SOGGA predicts that neutral Se_{i} in Sc4CSe3 in Cmmm (32 atoms per supercell) has a DOS near EF (about ±0.4 eV) of 0.349 states/eV per atom.
DFT (PBEsol) gives the hafnium zirconium zinc phosphide HfZr2ZnP in Cmc21 a DOS near EF (about ±0.4 eV) of 0.722 states/eV per atom and an enthalpy of mixing ΔH_mix from the Cmcm end members Zr3ZnP and Hf3ZnP of -1.220 meV per atom.
rMS-RPBEl predicts that Sc_{Nb} in 2H-NbS2 in P63/mmc (12.5% Sc doping) (remark: doubtful: the cells may differ in a second way, such as a distortion that only some of them made, so their differences needn't come from the stated change) has a DOS near EF (about ±0.4 eV) of 0.536 states/eV per atom.
HISS predicts that the lanthanum copper aluminum silicide La2CuAl6Si4 in R-3m has a DOS near EF (about ±0.4 eV) of 0.226 states/eV per atom.
DFT (PBEsol) gives Nb5Te in C2/m a DOS near EF (about ±0.4 eV) of 0.800 states/eV per atom.
r2SCAN+rVV10 gives Nb substituting for Ir in IrO2 in P42/mnm (1 in 8) a DOS near EF (about ±0.4 eV) of 0.395 states/eV per atom.
r2SCAN meta-GGA predicts that NbMo3S4Se4 in P-6m2 has a DOS near EF (about ±0.4 eV) of 0.209 states/eV per atom.
r2SCAN meta-GGA gives a neutral As interstitial in Y8As4PSe3 in R-3m (32-atom cell) a DOS near EF (about ±0.4 eV) of 0.256 states/eV per atom.
rVV10 predicts that Be_{Se} (site 3 of 3) in hafnium selenide HfSe3 in P21/m (1 of 24 replaced) has a DOS near EF (about ±0.4 eV) of 0.144 states/eV per atom.
DFT (PBEsol) gives Cd_{Cu} in rubidium copper selenide RbCu4Se3 in P4/mmm (1 of 16 replaced) a DOS near EF (about ±0.4 eV) of 0.377 states/eV per atom.
r2SCAN meta-GGA predicts that Zr4NbCN4 in R-3m has a DOS near EF (about ±0.4 eV) of 0.314 states/eV per atom.
rev-vdW-DF2 gives Hf_{Zr} (3-fold site) in zirconium tungsten nitride ZrWN2 in P-6 (11.1% Hf doping) a DOS near EF (about ±0.4 eV) of 0.165 states/eV per atom.
r2SCAN meta-GGA predicts that SrZr2Pt2 intermetallic in I4/mmm has a DOS near EF (about ±0.4 eV) of 0.536 states/eV per atom.
vdW-DF3-opt1 predicts that Sc substituting for Ti in Ti4Ir7Si6 in Im-3m (1 in 8) has a DOS near EF (about ±0.4 eV) of 0.488 states/eV per atom.
BEEF-vdW predicts that Pu2Ir3Rh3B4 in P6/mmm has a DOS near EF (about ±0.4 eV) of 0.936 states/eV per atom, a spin polarization near the Fermi level of 70.49 % and a maximum local spin moment of 5.396 Bohr magnetons.
r2SCAN meta-GGA predicts that the cadmium tin zinc oxide CdSn6ZnO8 in Pm has a DOS near EF (about ±0.4 eV) of 0.126 states/eV per atom.
r2SCAN+SOC predicts that SrMg4La5 intermetallic in P4/mmm has a DOS near EF (about ±0.4 eV) of 1.112 states/eV per atom.
DFT (PBEsol) predicts that the molybdenum cobalt nickel germanide Mo4Co3NiGe4 in Pm has a DOS near EF (about ±0.4 eV) of 0.913 states/eV per atom and an enthalpy of mixing ΔH_mix from the Pnma end members MoCoGe and MoNiGe of 4.255 meV per atom.
AM05 gives a neutral C interstitial in LaZrN2 in R-3m (28-atom cell) a DOS near EF (about ±0.4 eV) of 0.249 states/eV per atom.
DFT (PBEsol) gives a neutral La vacancy (next to 1 Ge, 2 S and 3 Te) in La8GeTe4S3 in R-3m (32-atom cell) a DOS near EF (about ±0.4 eV) of 0.447 states/eV per atom.
DFT (PBEsol) predicts that neutral Cd_{Mg} in Mg2Cd2S3Se in Cmmm (32 atoms per supercell) has a DOS near EF (about ±0.4 eV) of 0.124 states/eV per atom.
SG4 predicts that Ru substituting for Mo in MoN in P3m1 (1 in 18) has a DOS near EF (about ±0.4 eV) of 0.508 states/eV per atom.
DFT (PBEsol) gives the tungsten nitride W2N in P63/mmc a DOS near EF (about ±0.4 eV) of 0.549 states/eV per atom.
r2SCAN+SOC gives CaZrCu2 intermetallic in P4/mmm a DOS near EF (about ±0.4 eV) of 0.767 states/eV per atom.